First-principles data

Formula, Symmetry, Functional, Result
La2ScPd4Al3, P-4m2, DFT (r2SCAN), field gradient Vzz (La) 4.98 ×10²¹ V/m²; field gradient's asymmetry (La) 0.92; quadrupole coupling size (La) 24.8 MHz; highest NQR line (La) 4.84 MHz; field gradient Vzz (Sc) 4.17 ×10²¹ V/m²; field gradient's asymmetry (Sc) 0.00
Ba3SiP3, Cmce, hybrid DFT (HSE06), calculated band gap 0.00 eV
C12H12BBrCdN8, P4/n, r2SCAN+rVV10, "electrons per atom (filled shells, N 2p) 3.6; band centre from the valence band top (filled shells, N 2p) -4.75 eV; electrons per atom (filled shells, H 1s) 0.7; band centre from the valence band top (filled shells, H 1s) -6.50 eV; electrons per atom (filled shells, Br 4p) 5.8; band centre from the valence band top (filled shells, Br 4p) -0.31 eV"
Tl3MnO6, R-3, DFT (r2SCAN), calculated band gap with spin-orbit coupling 0.00 eV